Simulation summary

[DFT-LDA] Bi1 C2 Nb1 in R3m: CBM effective mass = 0.45 m_e
[r²SCAN] tetragonal SrSnO3 in I4/mcm, +3% biaxial strain in the (100) plane, other dimensions held: CBM effective mass = 0.28 m_e